compound	space group	case	theory	remark	defect formation enthalpy ΔH_f [eV]
CuIn2S2Se2	C2	neutral S vacancy, 35-atom cell, from the pure elements	PBEsol	-	1.13
WMo2VSe8	P3m1, trigonal	neutral vacancy on the Se sublattice (v_Se) (site 5 of 8), 36-atom host supercell, chemical potentials taken from the elemental phases	HSE06	doubtful: it includes the strain energy of another functional's geometry	3.14